Calculations on Au3Cu3Sn2 (P-6m2, hexagonal) (-1% biaxial strain in the (0001) plane) with GGA-PBE (remark: doubtful) yield an E_strain of 0.856 meV per atom.
Calculations on NbVO5 (Cm, monoclinic) with HSE yield a calculated Eg of 3.16 eV.
Calculations on a 2D form of CdBiO2Cl with GGA-PBEsol yield a calculated lowest direct band-gap energy E_dir of 3.212 eV.
With rigid-ion Morse (force field), we obtain for ordered Zr0.25Ti0.75O2 (P-4m2, tetragonal) (+1.5% uniaxial strain along [110], other dimensions held) an E_strain of 2.680 meV per atom and a uniaxial stress (+ tensile, − compressive) of 4.603 GPa.
Calculations on Pb3HfZr2O9 (Cmmm) with SevenNet-0 (machine-learned potential) yield a volume per atom of 14.8 Å^3/atom.
With SevenNet-0 (machine-learned potential), we obtain for MnCoNi2 (Pmmm) (-2.4% biaxial strain in the (001) plane) (remark: not the ground state) an E_strain of 9.834 meV per atom and a ⟨σ∥⟩ (tension positive) of -6.194 GPa.
Calculations on SbTaBi2Br2 (P-6m2) with optB88-vdW yield an average DOS within approximately ±0.2 eV of the Fermi level of 0.508 states/eV per atom.
With revTPSS, we obtain for AlB2As2P (P3m1, trigonal) an average DOS within approximately ±0.4 eV of the Fermi level of 0.115 states/eV per atom.
Calculations on InGa2AlO6 (R3, rhombohedral) (R3 order with 46% unlike pairs) with GGA-PBEsol yield a lattice parameter along the a axis of 5.089 angstrom, a cell parameter along the c axis of 13.48 angstrom, a density ρ of 6.218 g cm⁻³ and an avg. NN distance rNN of 1.935 angstrom.
With GGA-PBE, we obtain for Sr2CaTi2O7 (I4mm, tetragonal) (+1.5% shear strain between [001] and [110]) (remark: doubtful: the cells may differ in a second way, such as a distortion that only some of them made, so their differences needn't come from the stated change) a calculated Eg of 1.88 eV.
With GGA-PBE, we obtain for La2Fe9Co3P7 (P-6, hexagonal) a volume per atom of 12.5 Å^3/atom.
With r²SCAN+rVV10, we obtain for orthorhombic CrB an average DOS within approximately ±0.2 eV of the Fermi level of 0.608 states/eV per atom and a mean Fermi speed of 3.579 10⁵ m/s.